TlOsOCl4 in No. 12, under biaxial strain of +1% in the (100) plane / r2SCAN+rVV10 / cell length a 11.77 Å / unit-cell parameter b 3.719 Å / lattice parameter c 7.370 Å / density ρ 6.029 g/cc / average distance from each atom to its closest neighbor 2.317 Å / minimum first-shell distance around Os 1.859 Å
zinc-blende cadmium oxide / r2SCAN meta-GGA / cell length a 5.094 Å / density ρ 6.453 g/cc / average distance from each atom to its closest neighbor 2.206 Å / average distance between O and its 4 nearest neighbours 2.206 Å [observed: CdO (Fm-3m): density 8.15 g/cm³ (293 K, crystalline)]